{"compound": "Al2SnIBr5", "space_group": "P1", "method": "GW (G0W0@PBEsol)", "calculated band-gap energy [eV]": 3.7}
{"compound": "Zr2TaNb3N6", "space_group": "Pm, monoclinic", "system": "C on the N site (C(N)) (next to 3 Nb and 3 Zr), 1/12 substitution", "method": "MACE-MPA-0 (machine-learned potential)", "ΔE_sub [eV]": 1.5}
{"compound": "Mn5Fe", "space_group": "P1, triclinic", "method": "HSE06 hybrid DFT", "volume per atom [Å³/atom]": 10}
{"compound": "Ba2Sr2Bi2S", "space_group": "I4/mmm, tetragonal", "method": "r2SCAN meta-GGA", "electron band mass [m0]": 0.26}
{"compound": "ScPd4Ga2Al(10-10)", "space_group": "R-3m, rhombohedral", "system": "3.8 Å thick layer", "method": "rev-vdW-DF2", "density of electronic states g(E) within roughly 0.2 eV on either side of the Fermi level [states/eV per atom]": 0.529}
{"compound": "Ga6AlP6As", "space_group": "R3m, rhombohedral", "system": "Hg on the Ga site (Hg(Ga)) (site 3 of 6), 1/18 substitution", "method": "DFT (PBEsol)", "ΔE_sub [eV]": 1.6}
{"compound": "HfRhCuZn(110)", "space_group": "F-43m, cubic", "system": "8.7 Å thick layer", "method": "r2SCAN meta-GGA", "surface energy γ [J/m2]": 1.6}
{"compound": "V3PO7", "space_group": "R3m, rhombohedral", "method": "HSE06 hybrid DFT", "net spin moment [Bohr magnetons per atom]": 0.5}
{"compound": "La3Ir8In", "space_group": "Cm, monoclinic", "method": "r2SCAN meta-GGA", "density of electronic states g(E) within roughly 0.4 eV on either side of the Fermi level [states/eV per atom]": 0.852}
{"compound": "Hf2ZrS4Se2", "space_group": "C2, monoclinic", "method": "DFT-LDA", "remark": "doubtful", "electron band mass [m0]": 0.53}
{"compound": "DyNi4Cd", "space_group": "F-43m", "system": "Er substituting for Dy, 1 in 4", "method": "DFT (PBEsol)", "remark": "not the ground state", "density of electronic states g(E) within roughly 0.4 eV on either side of the Fermi level [states/eV per atom]": 1.668, "spin polarisation of the electronic states near the Fermi level [%]": -55.15, "net magnetic moment of the simulation cell (spin only) [μB]": 18.76, "maximum local spin moment [μB]": 4.836}
{"compound": "Y2HfZrN4", "space_group": "P2/m, monoclinic", "system": "neutral Hf vacancy (V(Hf)), simulation box of 64 atoms", "method": "r2SCAN meta-GGA", "average outward movement of the atoms coordinating the defect site [Å]": 0.158, "maximum atomic displacement in the host lattice [Å]": 0.167}
{"compound": "2H-VS2", "space_group": "P6_3/mmc, hexagonal", "system": "atomically thin sheet, 3 layers thick", "method": "rev-vdW-DF2", "avg. NN distance rNN [Å]": 2.350, "vertical height h between the lowest and highest atoms [Å]": 14.90, "average interlayer spacing [Å]": 5.958}
{"compound": "LaPt2Zn2(100)", "space_group": "I4/mmm, tetragonal", "system": "8.0 Å thick layer", "method": "PET-OMAD-S (machine-learned potential)", "surface energy γ [J/m2]": 1.2}
{"compound": "stannite Cu2ZnGeS4", "space_group": "I-42m", "system": "Pt substituting for Zn, 1 in 4", "method": "MS0", "remark": "doubtful: it includes the strain energy of another functional's geometry", "ΔE_sub [eV]": 2.5}
{"compound": "Ti5Co6Zn(001)", "space_group": "Immm, orthorhombic", "system": "18.6 Å thick layer", "method": "DFT (PBEsol)", "E_vac − EF [eV]": 4.5}
{"compound": "Cr2Ag2SbS6", "space_group": "C2/m", "system": "(010) surface, 5.4 Å film", "method": "r2SCAN meta-GGA", "electron affinity [eV]": 5.0}
{"compound": "ZnAlAsSe", "space_group": "R3m", "system": "(11-20) surface, 8.0 Å film", "method": "DFT (PBEsol)", "surface energy γ [J/m2]": 0.6}
{"compound": "NiAu7", "space_group": "Fm-3m, cubic", "system": "neutral interstitial Au (Au(i)), nickel-rich, 32 atoms/cell", "method": "DFT-LDA", "remark": "doubtful: it includes the strain energy of another functional's geometry", "defect formation enthalpy ΔHf [eV]": 0.9}
{"compound": "Mg2CdZnO4", "space_group": "Cm, monoclinic", "method": "HISS", "calculated largest gap near EF [eV]": 3.620, "calculated HOMO-LUMO gap [eV]": 3.620}
{"compound": "MgPb4S2Se3", "space_group": "R3m", "system": "(11-20) surface, 8.3 Å film", "method": "vdW-DF2", "remark": "doubtful: the cells may differ in a second way, such as a distortion that only some of them made, so their differences needn't come from the stated change", "E_vac − E_VBM [eV]": 5.0}
{"compound": "BaCuAs", "space_group": "I41md", "system": "(110) surface, 6.2 Å film", "method": "HISS", "E_vac − E_VBM [eV]": 3.6}
{"compound": "TiNb2N3(11-20)", "space_group": "P-6m2, hexagonal", "system": "4.4 Å thick layer", "method": "DFT (PBEsol)", "density of electronic states g(E) within roughly 0.2 eV on either side of the Fermi level [states/eV per atom]": 0.748}
{"compound": "RhCu7", "space_group": "Fm-3m, cubic", "system": "neutral interstitial N atom (N(i)), rhodium-rich, 32 atoms/cell", "method": "vdW-DF-cx", "remark": "doubtful: it includes the strain energy of another functional's geometry", "defect formation enthalpy ΔHf [eV]": 1.4}